DFT results

an In vacancy near the interface of Al2O3 on In-terminated InP(001), 6.5 Å into the InP from interface 1, the upper cation-terminated (001) face of InP against Al2O3, at a site bonded to 4 P by TASK (remark: one site in one model; a metastable level in HSE06; the defect moves or rebonds away from this site; the same calculation in HSE06 missed its lab check) -> ε(0/-1) − E_VBM, InP 1.36 eV, ε(-1/-2) − E_VBM, InP 0.72 eV